Formula & Symmetry & Functional & Electronic DOS at the Fermi energy [per eV per atom] \\
\hline
intermetallic YVPt6 & P4/mmm & r²SCAN & 0.61 \\
intermetallic Pd3AgAu4 & C2/m & r²SCAN & 0.33 \\
lanthanum gold silicide LaAuSi3 & I4mm & r²SCAN & 0.29 \\
intermetallic La3Mg2Sn4 & C2/m & r²SCAN & 0.42 \\